DFT results

| Compound | Space group | Case | Functional | Remark | Result |
|---|---|---|---|---|---|
| bare W(110) | - | reaction Ta(NtBu)(NMe2)3 → Ta(NtBu)(NMe2)2* + NMe2* (Ta(NtBu)(NMe2)3 = (tert-butylimido)tris(dimethylamido)tantalum) at a full inhibitor layer of butanethiol (bound by BuSH → C4H9* + S* + ½ H2; 2.7 per nm²), less one molecule per cell,, 1.48 nm² cell | r2SCAN+rVV10 | the inhibitors move aside, over an unknown barrier | Bader charge of the reacting W atom at the transition state 0.46 e; Bader charge of the reacting Ta atom at the transition state 2.12 e; Bader charge of the reacting N atom at the transition state -1.20 e |
| polar orthorhombic Hf0.5Zr0.5O2 (space group 29) with cation-site Dy at 18.8% and compensating O vacancies on 4.69% of the O sublattice | - | no applied stress, one SQS realization with cell contents Hf13Zr13Dy6O61 | r²SCAN | not checked against measurements; the polar phase is strongly distorted; a more distorted form of the stress-free polar phase is lower; uncertain, as one strain is very soft | polycrystalline bulk modulus in the Hill approximation 193 GPa; Hill average of the shear modulus, μ_H 80 GPa |
| bare Pnma-NiSi(010) (shortest cell edge along b) | - | Cl atom (in Cl3MoO; bonded to Mo, and to Ni of the surface; one of 2 alike) of reacted MoOCl4 (split into Cl3MoO (on Ni and Si) and Cl (on Si)), adsorbed at a surface density of 0.89 × 10¹⁴ per cm² | r2SCAN ΔSCF on r2SCAN+rVV10 geometries | not checked against measurements; the thin slab distorts; the surface is metastable, as it has a lower form; other products may be lower | ΔBE(Cl 2p3/2) vs. Cl bonded to Mo in MoOCl4(g) (adsorbate-free surface work function Φ added) -3.03 eV; initial-state Cl 2p3/2 chemical shift referenced to Mo-bonded Cl in the free MoOCl4 molecule, after adding the surface's pre-adsorption work function -0.82 eV; final-state component ΔE_final of the Cl 2p3/2 shift from Cl bonded to Mo in MoOCl4 gas, after addition of the work function of the surface without adsorbate -2.21 eV |
| Sn at the Cu(111)/α-Al2O3(0001) coincidence interface with Al-terminated α-Al2O3 | - | on the most strongly compressed Cu site, 0.72 nm²/solute, 13:4 matched surface cells, rotated 13.9°, Al2O3 strained by -4.2%/-4.2% | r²SCAN | not checked against measurements; an idealized interface, with no sites tried inside the Al2O3; the cell's two interfaces act on each other across the thin layer | dopant or impurity segregation energy, bulk Cu substitutional site as zero (negative if trapped) 0.01 eV |
| silicon–rubidium neutral-atom pair in isolation | - | zero of energy at infinitely separated atoms, lowest electronic state obtained | scalar-relativistic ωB97M-V | not checked against measurements | interaction energy at a separation of 0.2 Å 9748.8 eV; interaction energy at a separation of 0.25 Å 6038.1 eV; interaction energy at a separation of 0.3 Å 3928.6 eV; interaction energy at a separation of 0.35 Å 2688.8 eV; interaction energy at a separation of 0.4 Å 1927.1 eV; interaction energy at a separation of 0.45 Å 1430.1 eV |
| SrTiO3 glass | - | reaction Sr-O + H2O → Sr-OH + H-O of one molecule with one Sr-O bond, one representative site: d(Sr–O) = 2.65 Å, attacked Sr neighbors 7 O, leaving O neighbors 1 Ti + 3 Sr, ∠Sr–O–X = 101°, 116°, 125° from this bond | r2SCAN+rVV10 | barely checked against measurements; a learned potential made the glass; other bonds change too; probably about 0.2 eV too low, to judge by coupled cluster on molecules; the search is unsure in glasses with a metal; a higher saddle may lie on the way | transition-state energy relative to the gas-phase molecule and pristine glass 0.06 eV |
| elementary step CH2C(O)CHC(CH)O* + O* → CH2C(O)CHC(C)O* + OH* on Ru(0001) | - | - | harmonic transition-state theory on r2SCAN+rVV10//rev-vdW-DF2 | the same calculation in rev-vdW-DF2 missed its lab check on barriers | log10 k_fwd (s⁻¹ per site, unit coverages) at 200 °C -2.5; log10 k_fwd (s⁻¹ per site, unit coverages) at 300 °C 0.3; log10 k_fwd (s⁻¹ per site, unit coverages) at 400 °C 2.3; log10 of the backward rate constant in site⁻¹ s⁻¹ at 300 °C and unit coverages 4.4 |
| gas-phase reaction SiI3OCH3 → SiI2OCH3 + I | - | - | optB88-vdW//PBE0-D3(BJ) | - | reaction enthalpy at 298 K 268.9 kJ mol⁻¹ |
| amorphous In-Ga-Zn-O (In:Ga:Zn = 1:3:2) | - | O atom (bonded to 1 Ga and 2 Zn at 1.81 to 1.94 Å), no defects, quench #3 | r²SCAN | such values missed their lab check; a learned potential made the glass | electric quadrupole coupling constant C_Q of the O-17 nucleus 5.02 MHz; EFG asymmetry parameter η 0.76 |
| gaseous Ge(OH)(dmamp) | - | name: (1-dimethylamino-2-methyl-2-propoxo)(hydroxo)germanium | ωB97X-D3(BJ) | - | Hirshfeld partial charge on germanium 0.23 e; Hirshfeld charge of the hydroxo ligand -0.23 e; Hirshfeld charge on the 1-dimethylamino-2-methyl-2-propoxo ligand 0.00 e |
| the reaction 3 MoCl4(g) + 7/2 SiH2I2(g) → Mo3Si(s) + 5/2 SiCl2(g) + 7 HCl(g) + 7 I(g) | - | - | optB88-vdW//rev-vdW-DF2 | this method missed its lab check, putting depositions too far uphill | electronic contribution to the reaction energy 12.90 eV; reaction Gibbs energy at 200 °C with all gaseous species at partial pressures of 1 bar 7.58 eV; reaction Gibbs energy at 300 °C with all gaseous species at partial pressures of 1 bar 6.49 eV; reaction Gibbs energy at 400 °C with all gaseous species at partial pressures of 1 bar 5.42 eV |
| Hf | P63/mmc | Be on Hf's site at the I2 stacking fault on (0001) | RPBE on r2SCAN geometries | not checked against measurements | segregation energy at the site closest to the fault plane (negative = bound) -0.101 eV; segregation energy at the lowest-energy site near the fault (negative = bound) -0.116 eV |
| a-InGaZnO4 at a low density of 5.24 g/cm³ | - | In atom (bonded to 5 O at 2.05 to 2.30 Å), no defects, quench #2 | LAK on r2SCAN geometries | such values missed their lab check, which had only other elements; a learned potential made the glass | ¹¹⁵In NMR quadrupolar coupling parameter C_Q 252 MHz |
| gaseous Mg(NCO)2 | - | name: bis(isocyanato)magnesium | PBE0-D3(BJ)//ωB97X-D3(BJ) | not checked against measurements | IE_v 10.16 eV; adiabatic ionization potential 10.22 eV; EA_vert 0.62 eV; adiabatic electron affinity E_ea 1.36 eV; vertical detachment energy (VDE) of the anion 2.23 eV |
| dried a-SiO2 with strained, exposed Si atoms and 1.4 free OH groups per nm² | - | C atom (bonded to 3 H and C; C-C 1.47 Å) of intact adsorbed acetone, adsorbed at a surface density of 0.69 × 10¹⁴ per cm² | r2SCAN ΔSCF on r2SCAN+rVV10 geometries | its lab check passed, but had no case like this; one small patch, and a learned potential made the glass; the surface is metastable, as it has a lower form; at best metastable, as a reacted form is lower | E_B(C 1s) (adsorbate-free surface E_vac = 0, calibrated to one experimental line) 291.81 eV |
| amorphous TiO2 with 4.1 OH per nm² | - | reaction O-H* + HfCp2Cl2 → O-Hf(C5H5)Cl2* + CpH (with further changes of bonds; HfCp2Cl2 = dichlorobis(cyclopentadienyl)hafnium), 1.46 nm² cell, gas at 10 Pa | transition-state theory on r2SCAN+rVV10 | this method missed its lab check on sticking probabilities; one patch of a glass that a learned potential made; other bonds change too; with estimated vibrations | log10(r_net / s⁻¹) per site at 150 °C, competing reactions neglected 3.9; log10(r_net / s⁻¹) per site at 250 °C, competing reactions neglected 3.5; log10(r_net / s⁻¹) per site at 350 °C, competing reactions neglected 2.6; log10(r_net / s⁻¹) per site at 450 °C, competing reactions neglected 2.0 |
| aqueous [As(HPO4)(OH)4]⁻/[As(HPO4)(OH)2]⁻ redox couple (reduction consumes 2 H⁺ and 2 e⁻ and releases 2 H2O) | - | ligand, in any protonation state: phosphate | ωB97M-V/C-PCM//B3LYP-D4 with no outer waters | the same calculation in ωB97M-V/SMD missed its lab check | standard electrode potential vs SHE 0.67 V |
| YAG garnet | - | Ta on the Y site, μ_i = μ_i(pure element) for every species | rev-vdW-DF2 with HSE06 band edges | not checked against measurements | E_form (E_F at midgap) 3.10 eV; stable charge state q at midgap E_F 2 e |
| amorphous In-Ga-Zn-O (In:Ga:Zn = 3:1:1) | - | Zn atom (bonded to 4 O; 2.35 Å from the defect) at interstitial H (charge -1; as a hydroxyl; nearest metals Zn at 2.3 Å, Zn at 2.5 Å, In at 2.5 Å, In at 2.8 Å and Ga at 3.0 Å) | r²SCAN | not checked against measurements; a learned potential made the glass; metals trap two of the electrons, and in HSE06 such forms are almost never as stable as charge +1; includes a lasting rearrangement of the glass; without the cell's charged background, about 0.2 eV higher per unit of positive charge; with the core hole its sign may differ | initial-state Zn 1s core-level binding energy shift relative to the Zn average in the defect-free film 0.30 eV; initial-state contribution to the Zn 1s binding energy shift, referenced to the same atom with no defect present 0.46 eV |
| EtSH adsorbed on a free monolayer of MoS2, with one top S in 16 missing | - | undissociated, 0.72 molecules/nm² | HSE06-D3//r2SCAN+rVV10 | not checked against measurements | adsorption energy E_ads (negative = exothermic) -1.05 eV |
| *Al(CH3CH(CH2)CH3)2F → *Al(CH3CH(CH2)CH3)2 + *F on NiAl(110) (Al/Ni termination) | - | - | r2SCAN+rVV10//rev-vdW-DF2 | this method puts whole depositions too far uphill | energy of reaction with all species adsorbed separately 0.71 eV |
| a free-standing (001) film of 8 cation layers cut from polar orthorhombic (Pca21) Hf0.5Zr0.5O2 | - | polar axis c, Hf and Zr in alternate planes, with 1 × (F⁻ added on the positive face and O replaced by F on the negative face) per 26 Å² cell | r2SCAN+rVV10 | not checked against measurements | average M–F_2c bond length on the positive polar face 2.28 Å; average net atomic charge (Bader) of fluorine with 2 cation neighbors at the polarization's positive face -0.78 e; average M–O_2c bond length on the positive polar face 1.98 Å; average net atomic charge (Bader) of oxygen with 2 cation neighbors at the polarization's positive face -1.27 e; average M–O_4c bond length on the positive polar face 2.19 Å; average net atomic charge (Bader) of oxygen with 4 cation neighbors at the polarization's positive face -1.35 e |
| formation of [SnF6]²⁻ from [SnF5(H2O)]⁻ and F⁻ with loss of H2O in aqueous solution | - | - | ωB97M-V/SMD//B3LYP-D4 with no outer waters | this method missed its lab check; the method's mean absolute error on like measurements is 8.1 log units | binding constant expressed as log10 K at 25 °C 17.6; ΔG°_rxn(25 °C) -100.3 kJ mol⁻¹ |
| O vacancy close to the interface between Al2O3 and 4H-SiC(0001) | - | 0.8 Å into the amorphous Al2O3 from interface 1, the Si face, (0001), of 4H-SiC against Al2O3, total charge +1, reaction: H in the O vacancy → the vacancy + H on a nearby anion | HSE06 + transition-state theory with a kT/h prefactor | one path at one site in one model; not checked against measurements | log10 of the ZPE-corrected forward rate constant in s⁻¹ at 125 °C -18.8; log10 of the ZPE-corrected forward rate constant in s⁻¹ at 400 °C -5.6 |